* Co4PtNi (P-6m2): HSE cell volume per atom 12.9 Å3/atom
* TaMo2 (Cmmm): r²SCAN cell volume per atom 16.4 Å3/atom